According to PET-OMat-S (machine-learned potential), L12 PdPt3 has a V/N of 15.5 Å³/atom.
According to MACE-MPA-0 (machine-learned potential), the (100) surface of Ti2CoNiSi2 (space group Pmn21) (5.5 Å film) has a surface energy per unit area of 2.50 J/m^2.
At the PBE+D3 level, neutral As(Ga) (next to 3 As and 1 P) in Ga2AlP2As (space group P3m1) (24-atom supercell, elemental reference states) (remark: doubtful: it includes the strain energy of another functional's geometry) shows an E_f of 2.06 eV.
At the DFT (r2SCAN) level, ZrV2H4 (space group I41/a) shows a calculated band gap of 0.00 eV.
At the DFT (PBEsol) level, ZrHf2TiO8 (space group C222) (remark: doubtful: it includes the strain energy of another functional's geometry) shows a ΔE_mix vs. C222 ZrTi3O8 and C222 ZrHf3O8 of 13.05 meV atom⁻¹.
According to DFT-LDA, Ba substituting for K in KRb2Au3Sb2 (space group R-3m) (1 in 4) (remark: doubtful: it includes the strain energy of another functional's geometry) has a ΔE_sub of -0.49 eV.
According to PBE+D3(BJ), Cd2Al4Se7S (space group R3m) has a hole effective mass (harmonic mean over directions) of 0.568 mₑ.
At the AM05 level, a (010)-oriented surface of LiBO2 (space group P21/c) (4.4 Å thick film) shows an electron affinity χ of 1.89 eV.
According to MACE-MPA-0 (machine-learned potential), SnSi3O8 (space group C2/m) has an E_f of -2.45 eV per atom.
According to rev-vdW-DF2, GeSb2STe3 (space group R3m) has a calculated minimum vertical band gap of 0.343 eV.
According to DFT (PBEsol), N substituting for O (site 2 of 3) in moganite (SiO2) (space group C2/c) (8.33% N) has a cell parameter a of 13.90 Å, a b-axis lattice constant of 4.948 Å, a lattice parameter c of 8.793 Å, an average nearest-neighbor distance at the 2-coordinate dopant site of 1.707 Å and a volume change per atom of 0.533 %.
At the HSE06@PBE level, a (11-20)-oriented surface of InGaAlAs3 (space group P3m1) (6.2 Å thick film) shows an electron affinity χ of 4.56 eV.
According to DFT (r2SCAN), a (010)-oriented surface of CoAuSe4 (space group P21/c) (9.0 Å thick film) has a vacuum work function of 5.23 eV.
At the DFT (r2SCAN) level, the (010) surface of In3GaSb4 (space group Cm) (4.6 Å film) shows a valence band maximum below the vacuum level of 5.04 eV.
According to DFT (PBE), the (010) surface of InGaAs2 (space group Cm) (4.2 Å film) has an average nearest-neighbor distance ⟨dNN⟩ of 2.496 Å, a film thickness (nucleus to nucleus) of 2.873 Å and a separation of the closest pair of atoms of 2.441 Å.
According to MACE-MPA-0 (machine-learned potential), a (010)-oriented surface of Ta2O5 (space group Pmmn) (19.7 Å thick film) (remark: doubtful) has a surface energy per unit area of 0.69 J/m^2.